crystal; case; functional; remark; result
Mn2(CO)10 adsorbed on α-cristobalite SiO2(101) with 4.9 × 10¹⁴ single silanols per cm²; adsorbed without dissociation, 0.61/nm²; RPBE-D3//r²SCAN+rVV10; the same calculation in r2SCAN+rVV10 missed its lab check; E_ads (negative for stable adsorption) -0.58 eV
TMA on Si(111) whose top Si atoms each carry one F; adsorbed without dissociation, 0.87/nm²; ωB97M-V//r²SCAN+rVV10; "not checked against measurements; an idealized termination; counts from the monomer, though the vapour can be largely dimers"; E_ads (negative for stable adsorption) -0.39 eV
atomic H adsorbed on 4H-SiC(000-1), with one H on each top C atom; coverage 1.02 per nm²; HSE06-D3//r²SCAN+rVV10; not checked against measurements; "E_ads (negative for stable adsorption) -0.03 eV; E(adsorbate/surface) − E(surface) − ½E(H2) 2.23 eV"
Sn(OtBu)4 adsorbed on hydroxylated α-Al2O3(0001), with 15.3 bridging OH per nm²; coverage 0.73 per nm², intact; rev-vdW-DF2//r²SCAN+rVV10; not checked against measurements; E_ads (negative for stable adsorption) -0.81 eV
HF on Ir(211) with 12.8 preadsorbed F atoms per nm²; surface cell area 1.09 nm²; r²SCAN+rVV10//rev-vdW-DF2; "the same calculation in rev-vdW-DF2 missed its lab check on clean surfaces; the layer rearranges into a higher form than its reference, and a lower one may exist; an adsorbed state may be short-lived"; adsorption energy (negative values indicate binding) -0.63 eV
O2 adsorbate on the (110) face of fluorinated rutile TiO2, 5.2 terminal F/nm² and 5.2 bridging F/nm²; adsorbed without dissociation, 0.87/nm²; ωB97M-V//r²SCAN+rVV10; "not checked against measurements; depends on the slab's thickness; the surface is metastable, as it has a lower form"; E_ads (negative for stable adsorption) -0.11 eV
H2S/fluorinated m-HfO2(-111) (18.3 F nm⁻²); adsorbed without dissociation, 0.76/nm²; RPBE-D3//r²SCAN+rVV10; "not checked against measurements; the surface is metastable, as it has a lower form; a bond of the surface opens"; E_ads (negative for stable adsorption) -0.38 eV
CH4 adsorbed on Ru(10-11); -; rev-vdW-DF2; this method missed its lab check; adsorption energy (negative values indicate binding) -0.18 eV
SiH3(NiPr2) adsorbed on bare Ge(100), with buckled dimers (p(2×2)); coverage 0.78 per nm², intact; ωB97M-V//r²SCAN+rVV10; the same calculation in r2SCAN+rVV10 missed its lab check; E_ads (negative for stable adsorption) -1.03 eV
2,2,6,6-tetramethyl-3,5-heptanedione (enol) adsorbed on bare Mo(110); adsorbed without dissociation, 0.65/nm²; rev-vdW-DF2; the same calculation in r2SCAN+rVV10 missed its lab check; E_ads (negative for stable adsorption) -2.72 eV
SiH4 adsorbed on diamond(100)-(2×1) with one H on each dimer atom; adsorbed without dissociation, 0.99/nm²; RPA+rSE@PBEsol//r²SCAN+rVV10; not checked against measurements; E_ads (negative for stable adsorption) -0.16 eV
trisilylamine adsorbed on bare W(110); adsorbed without dissociation, 0.88/nm²; vdW-DF2; "the same calculation in r2SCAN+rVV10 missed its lab check; partly dissociated, with a bond stretched by over 18%; at best metastable, as a reacted form is lower in r2SCAN+rVV10"; E_ads (negative for stable adsorption) -2.76 eV
SiH3(NiPr2) adsorbed on β-Si3N4(0001) with 6.0 OH and 6.0 NH per nm²; coverage 0.67 per nm², intact; HSE06-D3//r²SCAN+rVV10; "not checked against measurements; the surface is metastable, as it has a lower form"; E_ads (negative for stable adsorption) -0.81 eV
SiH3(NiPr2) adsorbed on fluorinated β-Ga2O3(010) with 2.9 terminal and 8.7 bridging F per nm²; adsorbed without dissociation, 0.73/nm²; rev-vdW-DF2//r²SCAN+rVV10; "not checked against measurements; the surface is metastable, as it has a lower form; at best metastable, as a reacted form is lower in r2SCAN+rVV10"; E_ads (negative for stable adsorption) -1.26 eV
TaCl5 adsorbed on AlN(0001), with NH2 on three in four of the top Al atoms and NH3 on the rest; coverage 1.00 per nm², intact; rev-vdW-DF2//r²SCAN+rVV10; "not checked against measurements; the slab has an unscreened polarization field"; E_ads (negative for stable adsorption) -0.52 eV
atomic N adsorbed on a free monolayer of MoS2; adsorbate surface density 0.72 × 10¹⁸ m⁻²; ωB97M-V//r²SCAN+rVV10; not checked against measurements; "E_ads (negative for stable adsorption) -0.69 eV; E(adsorbate/surface) − E(surface) − ½E(N2) 4.32 eV"